When Hf2Mn4Al3 in #164 (constrained to the Ti2Mn4Al3 lattice) is calculated with DFT (LDA), the density of states within about 0.2 eV of the Fermi level is 0.705 states/eV per atom, the spin polarisation near the Fermi level is -73.82 %, the largest spin moment on one atom is 1.110 μB, the magnetocrystalline anisotropy (positive for an easy axis) is 0.169 meV/atom, the magnetocrystalline anisotropy per volume (positive for an easy axis) is 2.133 MJ/m³ and the orbital moment of the most magnetic element is 0.013 μB.
When B3 beryllium telluride is calculated with HLE17, the hole mass (harmonic mean over directions) is 0.344 m_e.
We ran SevenNet-l3i5 (machine-learned potential) on NaAu3ZrTe4 in P-42m and found that its energy relative to the P-43m order is 138.6 meV/atom.
We ran G0W0+BSE on PbH4 in #15 (P = 2 GPa) and found that its refractive index at 589 nm with excitons is 2.089.
When CoFe2Ni9 in #123 (constrained to the CoPd2Ni9 lattice) is calculated with DFT-r2SCAN, the net moment is 1.22 μB per atom.
When La4Al2O in #139 (constrained to the La4In2O lattice) is calculated with DFT-r2SCAN, the mean distance to the nearest neighbour is 2.877 Å and the mean distance from the Al site to its 9 nearest neighbours is 3.463 Å.
When AlB5N5As in P-6m2 is calculated with vdW-DF-C09, the calculated band gap is 0.68 eV.
We ran DFT-r2SCAN on A15 Cr3Rh in Pm-3n and found that its volume is 12.1 Å³ per atom.
We ran PET-OMat-S (machine-learned potential) on PbGeSi4N8 in #82 and found that its shear modulus (Hill average) is 110.0 GPa, its Young's modulus (Hill average) is 279.5 GPa, its elastic constant C11 is 315.4 GPa, its elastic constant C12 is 136.5 GPa, its elastic constant C13 is 159.8 GPa and its elastic constant C33 is 285.1 GPa.
We ran DFT-PBEsol on InFeGaF6 in #5 (uudd state) and found that its largest spin moment on one atom is 3.384 μB and its energy relative to the parallel start is 0.316 meV per Fe atom.
We ran PET-OMAD-S+D3(BJ) (machine-learned potential) on InGaMgO4 in R3m (-0.8% biaxial strain in the (0001) plane) and found that its energy relative to the unstrained cell is 1.425 meV/atom and its mean in-plane stress, positive in tension is -2.445 GPa.
When SrCu2O4 in I41/a is calculated with DFT-r2SCAN (remark: doubtful), the hole mass (harmonic mean over directions) is 8.973 m_e.
We ran DFT-r2SCAN on ZrTiVS6 in #8 (remark: doubtful: it includes the strain energy of another functional's geometry) and found that its energy of formation is -1.41 eV per atom.
We ran DFT-r2SCAN on Zr8Au4Zn3Hg in Immm and found that its density of states within about 0.4 eV of the Fermi level is 0.881 states/eV per atom.
We ran DFT-PBEsol on K5AgAs2 in #166 and found that its volume is 31.7 Å³ per atom.
We ran DFT-r2SCAN on Sc3RhCu2Ge3 in Amm2 and found that its volume is 16.3 Å³ per atom.
When CaMg5ZnCu in #15 is calculated with MACE-MPA-0 (machine-learned potential), the bulk modulus is 35 GPa.
We ran DFT-HSE06 on PbCdSe2 in #156 (P = 4 GPa) and found that its change in volume is -8.633 %.
When C2H10N2OS3W in #14 is calculated with r2SCAN+D3(BJ) (remark: doubtful), the hole mass (harmonic mean over directions) is 3.104 m_e.
When AuS2Cl in C2221 (+1% uniaxial strain along [100], other dimensions held) is calculated with DD-r2SCANH, the calculated smallest direct gap is 2.054 eV and the median energy of the optical transitions is 3.529 eV.
We ran DFT-r2SCAN on Pd5Ag2As in #139 ((110)-plane biaxial strain: -2.25%) and found that its lattice constant a is 4.255 Å, its lattice constant c is 13.80 Å, its density is 10.96 g/cm³, its mean distance to the nearest neighbour is 2.693 Å, its shortest distance from As to its first shell of neighbours is 2.654 Å and its longest distance from As to its first shell of neighbours is 3.104 Å.
When Ba4Zn6TlGaSn8 in I-42m is calculated with DFT-HSE06, the energy of formation is -0.43 eV per atom.
We ran DFT-r2SCAN on SrCaAg2AsP in #164 ((0001)-plane biaxial strain: +3%) and found that its energy relative to the unstrained cell is 20.66 meV/atom and its mean in-plane stress, positive in tension is 4.615 GPa.
We ran vdW-DF2 on Li2AgAuAs4 in #1 and found that its calculated smallest direct gap is 0.565 eV.